When Y31WAg32 (space group Im-3m) is calculated with r2SCAN, the crystallographic density D_x is 7.05 g/cm3, the energy relative to competing phases is 51 meV per atom, the cohesive energy per atom is 3.82 eV atom⁻¹ and the N(E_F) is 0.60 per eV per atom.

We ran r2SCAN on O4SnTi (space group Pmn21) and found that its crystallographic density D_x is 5.68 g/cm3, its energy relative to competing phases is 29 meV per atom and its cohesive energy per atom is 5.79 eV atom⁻¹.

We ran r2SCAN on Ga2Ni3Sc (space group P63/mmc) and found that its crystallographic density D_x is 7.45 g/cm3, its energy relative to competing phases is -16 meV per atom, its cohesive energy per atom is 4.50 eV atom⁻¹ and its N(E_F) is 0.45 per eV per atom.

We ran r2SCAN on ordered Mg0.75Zn0.25O (space group P-43m) and found that its crystallographic density D_x is 3.55 g/cm3, its energy relative to competing phases is 107 meV per atom and its cohesive energy per atom is 4.78 eV atom⁻¹.

When F32H16N16O48SiXe15 (space group Cm) is calculated with r2SCAN+D4, the crystallographic density D_x is 3.22 g/cm3 and the energy relative to competing phases is 195 meV per atom.

When double perovskite MgO6Sr2Te (space group I4/m) is calculated with r2SCAN+rVV10, the crystallographic density D_x is 5.72 g/cm3, the energy relative to competing phases is -73 meV per atom and the cohesive energy per atom is 5.15 eV atom⁻¹.

We ran r2SCAN+rVV10 on GaIrLa2 (space group P21/m) and found that its crystallographic density D_x is 8.68 g/cm3, its energy relative to competing phases is 44 meV per atom, its cohesive energy per atom is 5.49 eV atom⁻¹ and its N(E_F) is 0.81 per eV per atom.

We ran r2SCAN+rVV10 on Al3Y5 (space group P63/mcm) and found that its crystallographic density D_x is 4.00 g/cm3, its energy relative to competing phases is 44 meV per atom, its cohesive energy per atom is 4.45 eV atom⁻¹ and its N(E_F) is 0.96 per eV per atom.

When TaTe6V2 (space group C2/m) is calculated with r2SCAN+rVV10, the crystallographic density D_x is 7.36 g/cm3, the energy relative to competing phases is 59 meV per atom, the cohesive energy per atom is 4.14 eV atom⁻¹ and the N(E_F) is 0.37 per eV per atom.

When OSiZr3 (space group Cmcm) is calculated with r2SCAN, the crystallographic density D_x is 6.40 g/cm3, the energy relative to competing phases is 17 meV per atom, the cohesive energy per atom is 6.55 eV atom⁻¹ and the N(E_F) is 0.33 per eV per atom.

We ran r2SCAN+rVV10 on N2TiZn (space group Pna21) and found that its crystallographic density D_x is 4.94 g/cm3, its energy relative to competing phases is -40 meV per atom and its cohesive energy per atom is 5.15 eV atom⁻¹.

When EuZn2Sb2 (space group P-3m1) is calculated with r2SCAN+rVV10, the crystallographic density D_x is 6.75 g/cm3, the energy relative to competing phases is -13 meV per atom, the cohesive energy per atom is 2.86 eV atom⁻¹ and the N(E_F) is 0.12 per eV per atom.

We ran r2SCAN on FeGe3Sc3 (space group C2/m) and found that its crystallographic density D_x is 5.40 g/cm3, its energy relative to competing phases is 27 meV per atom, its cohesive energy per atom is 4.79 eV atom⁻¹ and its N(E_F) is 0.44 per eV per atom.

When SrCo12O19 (space group P63/mmc) is calculated with r2SCAN, the crystallographic density D_x is 6.13 g/cm3, the energy relative to competing phases is 3 meV per atom and the cohesive energy per atom is 4.97 eV atom⁻¹.

We ran r2SCAN on Al2Fe3Ge (space group P63/mmc) and found that its crystallographic density D_x is 6.22 g/cm3, its energy relative to competing phases is 52 meV per atom, its cohesive energy per atom is 4.32 eV atom⁻¹ and its N(E_F) is 0.33 per eV per atom.

We ran r2SCAN on GdNaO2 (space group I41/amd) and found that its crystallographic density D_x is 6.24 g/cm3, its energy relative to competing phases is -118 meV per atom and its cohesive energy per atom is 5.65 eV atom⁻¹.

We ran r2SCAN on F40Mg7Sb8Zn (space group P1) and found that its crystallographic density D_x is 4.25 g/cm3, its energy relative to competing phases is 39 meV per atom and its cohesive energy per atom is 4.19 eV atom⁻¹.

We ran r2SCAN on Fe9Al15O32 (space group C2/m) and found that its crystallographic density D_x is 4.35 g/cm3, its energy relative to competing phases is 50 meV per atom and its cohesive energy per atom is 5.99 eV atom⁻¹.

When 3R-MoS2 is calculated with r2SCAN+rVV10, the crystallographic density D_x is 4.92 g/cm3, the energy relative to competing phases is -257 meV per atom and the cohesive energy per atom is 5.02 eV atom⁻¹. In experiments on MoS2 (R3m), the density is 5.0098 g/cm³ (3R, single crystal). In experiments on MoS2 (P63/mmc), the cohesive energy is 5.18 eV per atom.

We ran r2SCAN+rVV10 on Hg3S2Te (space group Cc) and found that its crystallographic density D_x is 7.75 g/cm3, its energy relative to competing phases is 43 meV per atom and its cohesive energy per atom is 1.99 eV atom⁻¹.

We ran r2SCAN on NNi2 (space group Pnnm) and found that its crystallographic density D_x is 7.69 g/cm3, its energy relative to competing phases is 208 meV per atom, its cohesive energy per atom is 4.49 eV atom⁻¹ and its N(E_F) is 0.87 per eV per atom.

We ran r2SCAN on Al3Ti (space group I4/mmm) and found that its crystallographic density D_x is 3.43 g/cm3, its energy relative to competing phases is -68 meV per atom, its cohesive energy per atom is 4.30 eV atom⁻¹ and its N(E_F) is 0.31 per eV per atom. Experimentally, Al3Ti (D0_22, I4/mmm) has a density of 3.369 g/cm³.

When F3Li4 (space group P4/nmm) is calculated with r2SCAN, the crystallographic density D_x is 1.85 g/cm3, the energy relative to competing phases is 87 meV per atom, the cohesive energy per atom is 3.91 eV atom⁻¹ and the N(E_F) is 0.07 per eV per atom.

When Ge4Ni3Rh (space group P21/m) is calculated with r2SCAN, the crystallographic density D_x is 8.57 g/cm3, the energy relative to competing phases is -2 meV per atom, the cohesive energy per atom is 4.71 eV atom⁻¹ and the N(E_F) is 0.31 per eV per atom.

When Nb3Te2 (space group I4/mmm) is calculated with vdW-DF3-opt2, the crystallographic density D_x is 7.95 g/cm3, the energy relative to competing phases is -8 meV per atom and the N(E_F) is 0.52 per eV per atom.

We ran r2SCAN on Ag3BeHf20Sn12 (space group P-31m) and found that its crystallographic density D_x is 11.86 g/cm3, its energy relative to competing phases is 22 meV per atom, its cohesive energy per atom is 5.37 eV atom⁻¹ and its N(E_F) is 0.55 per eV per atom.

When BaHgS4Sn (space group Ama2) is calculated with r2SCAN+rVV10, the crystallographic density D_x is 4.97 g/cm3, the energy relative to competing phases is 4 meV per atom and the cohesive energy per atom is 3.72 eV atom⁻¹. In the lab, BaHgS4Sn (β, orthorhombic) shows a density of 5.01 g/cm³ (calculated from X-ray cell).

When CaSmAlO4 (space group I4mm) is calculated with r2SCAN+rVV10, the crystallographic density D_x is 5.86 g/cm3 and the energy relative to competing phases is 9 meV per atom.

When CTeZr2 (space group P63/mmc) is calculated with r2SCAN, the crystallographic density D_x is 7.33 g/cm3, the energy relative to competing phases is -29 meV per atom, the cohesive energy per atom is 6.36 eV atom⁻¹ and the N(E_F) is 0.21 per eV per atom.

We ran r2SCAN+rVV10 on Pd4Se (space group P-421c) and found that its crystallographic density D_x is 10.76 g/cm3, its energy relative to competing phases is -11 meV per atom, its cohesive energy per atom is 4.28 eV atom⁻¹ and its N(E_F) is 0.44 per eV per atom. Experiment gives it a density of 10.74 g/cm³ (pycnometry).

We ran r2SCAN on InNi2Y2 (space group P4/mbm) and found that its crystallographic density D_x is 6.85 g/cm3, its energy relative to competing phases is 34 meV per atom, its cohesive energy per atom is 4.49 eV atom⁻¹ and its N(E_F) is 0.63 per eV per atom.

When NaO3RbTi (space group C2/c) is calculated with r2SCAN, the crystallographic density D_x is 3.80 g/cm3, the energy relative to competing phases is -23 meV per atom and the cohesive energy per atom is 5.17 eV atom⁻¹.